First-principles data

Within r2SCAN, V₃Si₅Ge (C2) is found to have a calculated band gap of 0.00 eV.